crystal & symmetry & theory & result \\
\hline
Ga$_3$La$_2$Eu & P4/mmm & DFT (PBEsol) & enthalpy of formation -0.54 eV per atom \\
YInSc$_2$N$_4$ & Cmmm & DFT (PBEsol) & lowest zone-center optical phonon frequency (negative if imaginary) 117.7 cm⁻¹ \\